Calculated properties

compound, symmetry, system, functional, remark, surface energy σ [J/m2]
tetragonal Mg₂Ru₂P, "P4/mbm, tetragonal", "(100)-oriented surface, 9.0 Å slab", LDA, doubtful: it includes the strain energy of another functional's geometry, 2.16
Mg2ScZn, P4mm, "(110) surface, 13.3 Å film", HSEsol, doubtful: it includes the strain energy of another functional's geometry, 1.01
tetragonal TaNb₂Ge₂, "P4/mbm, tetragonal", "(101)-oriented surface, 9.4 Å slab", HSE, doubtful: it includes the strain energy of another functional's geometry, 2.26
monoclinic Li₃Ba₂NbN₄, "C2/c, monoclinic", "(001)-oriented surface, 9.6 Å slab", r²SCAN, -, 0.93
orthorhombic V₂Pd₃, "Cmcm, orthorhombic", "(110)-oriented surface, 8.9 Å slab", r2SCAN+rVV10, doubtful: it includes the strain energy of another functional's geometry, 2.56
monoclinic MgSnSi₂O₆, "C2/c, monoclinic", "(001)-oriented surface, 5.1 Å slab", GGA-PBEsol, -, 0.64
Zr5NiZn4, P4/mmm, "(101) surface, 9.6 Å film", BEEF-vdW, doubtful: it includes the strain energy of another functional's geometry, 1.81
shcherbinaite (vanadium(V) oxide), -, "(100)-oriented surface, 5.3 Å slab", HISS, doubtful: it includes the strain energy of another functional's geometry, 0.33
trigonal Ta₂NbCN₂, "P3m1, trigonal", "(112̄0)-oriented surface, 5.9 Å slab", GGA-PBEsol, -, 3.18
tetragonal RuPt, "P4/nmm, tetragonal", "(110)-oriented surface, 5.7 Å slab", HSEsol, doubtful: it includes the strain energy of another functional's geometry, 3.05
tetragonal Nb₂Mo, "I4/mmm, tetragonal", "(100)-oriented surface, 8.0 Å slab", SG4, -, 3.16
cubic ErTl, "Pm3̄m, cubic", "(110)-oriented surface, 5.3 Å slab", r²SCAN, doubtful, 0.81
monoclinic ordered Mg₀.₄Zn₀.₆S₀.₈Se₀.₂, "Cm, monoclinic", "(010)-oriented surface, 5.9 Å slab", HSE, -, 0.53
tetragonal NbVB, "I4/mmm, tetragonal", "(100)-oriented surface, 9.9 Å slab", optB88-vdW, doubtful: it includes the strain energy of another functional's geometry, 3.38
Fe5Ga, Cmmm, "(100) surface, 5.9 Å film", MACE-MPA-0 (machine-learned potential), -, 2.17
hexagonal Sc₂Zn₃Al, "P6₃/mmc, hexagonal", "(101̄0)-oriented surface, 4.5 Å slab", MS-B86bl, doubtful: it includes the strain energy of another functional's geometry, 1.34